We ran r²SCAN on orthorhombic inverse perovskite Ca3OSi [Pnma, #62] and found that its enthalpy of formation is -1.64 eV atom⁻¹.
When LaMgN3Ti [Fddd, #70] is calculated with r²SCAN, the enthalpy of formation is -1.54 eV atom⁻¹.
We ran r²SCAN on AsIrP [P2_1/c, #14] and found that its V/N is 16.4 Å³ per atom.
When BaIr3La5 [C2/m, #12] is calculated with r²SCAN (remark: the magnetic order is undecided), the largest site-resolved magnetic moment is 0.17 μ_B, the magnetisation μ0M is 0.01 T and the absolute value of the spin polarization at EF is 0.00 %.
We ran r²SCAN on Co3NiPt5 (010) [Cmcm, #63] and found that its E_vac − EF is 5.20 eV.
When N5ScTi3 [P-1, #2] is calculated with r²SCAN, the theoretical Eg is 0.69 eV.
We ran PET-OMat, harmonic, on a structure that the potential relaxed and DFT didn't on CuSiZr2 [I-4m2, #119] and found that its lowest zone-center optical phonon frequency (MLIP, imaginary shown as negative) is 71 1/cm, its ML-potential frequency of the top Gamma-point phonon excluding the LO shift is 346 1/cm, its lowest phonon frequency at cell-doubling wavevectors from a machine-learning potential (negative if imaginary) is -23 1/cm, its largest imaginary phonon frequency from a machine-learning potential (given as negative, 0 if none) is -23 1/cm and its maximum phonon frequency (machine-learning potential) is 349 1/cm.
When CrF7O2Tc2 [C2/c, #15] is calculated with HSE06, the largest site-resolved magnetic moment is 2.43 μ_B, the magnetisation μ0M is 0.00 T and the ferromagnetic stabilization energy relative to the lowest competing magnetic order is -224 meV per magnetic atom.